PET-MAD-S 1.6 (machine-learned potential) predicts that YSc5N6 (P-3m1, no. 164) has an E_f of -2.16 eV per atom.
PET-OMAD-S (machine-learned potential) predicts that In3P2As (I-4m2, no. 119) has an E_f of -0.20 eV per atom.
PET-OMat-S (machine-learned potential) gives V3AsP2 (Cmcm) an E_f of -0.70 eV per atom.
PBE+D3(BJ) gives BiInTe3 (C2/m) an E_f of -0.22 eV per atom.